First-principles data

We ran DFT (LDA) on intermetallic CuNiMnIn [P4/nmm, tetragonal] (superlattice period 1 + 1) and found that its magnetic moment is 0.9 μB per atom. We ran DFT-PBEsol on Ti3Al [P63/mmc] and found that its density is 4.401 g/cm³, its mean distance to the nearest neighbour is 2.795 Å, its lattice constant a is 5.683 Å, its lattice constant c is 4.603 Å and its mean distance from Al to its 12 nearest neighbours is 2.825 Å. When it is measured, the density is 4.15 g/cm³ (α2 (DO19)) and a = 5.77, c = 4.64 Å (DO19). When a two-dimensional (2D) nanosheet of iridium oxide is calculated with rev-vdW-DF2, the density of states within about 0.2 eV of the Fermi level is 0.874 states/eV per atom. We ran DFT-PBEsol on ordered Sc₀.₅Al₀.₅N [C2/m, monoclinic] and found that its mean distance from Al to its 6 nearest neighbours is 2.109 Å. We ran DFT-PBE on SnPbSi₂Ge₄ [P3m1, trigonal] (superlattice period 1 + 1) (remark: doubtful: it includes the strain energy of another functional's geometry) and found that its formation energy is 0.2 eV per atom. When ordered Hf₀.₅Ti₀.₅Ge [Amm2, orthorhombic] is calculated with r2SCAN+rVV10 (remark: doubtful), the formation energy is -0.5 eV per atom. We ran DFT-PBEsol on intermetallic Mn₂FePdNi₄ [P4̄m2, tetragonal] (superlattice period 2 + 2) and found that its formation energy is 0.0 eV per atom. When Sn₂Pb₂Se₂TeS [P4/mmm, tetragonal] (superlattice period 3 + 3) is calculated with DFT-r2SCAN, the volume is 29 Å³ per atom. When a two-dimensional (2D) nanosheet of molybdenum diselenide (two stacked monolayers, same orientation, selenium over hollow sites) is calculated with GLLB-SC, the computed band gap is 1.8 eV. We ran DFT (LDA) on a two-dimensional (2D) nanosheet of cobalt ditelluride and found that its work function is 5.1 eV. When a two-dimensional (2D) nanosheet of WSSe (two stacked monolayers, same orientation, sulfur over hollow sites) is calculated with DFT-HSE06 (remark: doubtful), the electron affinity is 3.1 eV. When a sheet of WSeTe (two layers, turned 180°, Se over Te) is calculated with optB86b-vdW (remark: doubtful), the ionization energy is 4.2 eV.